{"formula": "MgHgTe₂", "sg": "C2/m, #12", "xc": "r2SCAN", "me* [m_0]": 0.32}
{"formula": "Sr4PbTe5", "sg": "I4/m", "xc": "PBEsol", "me* [m_0]": 0.20}